Simulation summary

Within PBE, niobium substituting for tungsten (Nb_{W}) in WMoO6 (Cmcm, #63) (1/4 substitution) (remark: doubtful: it includes the strain energy of another functional's geometry) is found to have a substitutional energy of -0.04 eV. Within MACE-MPA-0 (machine-learned potential), nitrogen substituting for sulfur (N_{S}) in MnS (manganese monosulfide) (R-3m, #166) (1/14 substitution) is found to have a substitutional energy of 1.51 eV. Within r²SCAN, tin substituting for aluminum (Sn_{Al}) (12-fold site) in La3Al11 (C2/m, #12) (1/22 substitution) is found to have a substitutional energy of 0.14 eV. Antimony substituting for sulfur (Sb_{S}) (next to 1 Be and 3 Zn) in Mg2BeZn2S5 (R3m, #160) (1/20 substitution) was studied in LDA (remark: doubtful: it includes the strain energy of another functional's geometry), where its substitutional energy equals 3.97 eV.